Calculated properties

compound  symmetry  system  functional  result
Sr4La4Sb3As  Amm2  -  GGA-PBEsol  mass density 5.744 g/cm³; nearest-neighbor distance averaged over all atoms 3.257 Å; unit-cell parameter a 6.617 Å; lattice parameter b 6.606 Å; unit cell dimension c 17.81 Å; mean radius of the first coordination shell around the strontium site 3.678 Å
Cu3Au-type PtCu3  -  -1.5% strain applied along the [110] axis  r²SCAN  mass density 12.86 g/cm³; nearest-neighbor distance averaged over all atoms 2.566 Å; shortest Cu nearest-neighbour distance 2.566 Å; maximum distance from Cu to its first-shell neighbors 2.610 Å; mean lateral strain ε_lat 0.526 %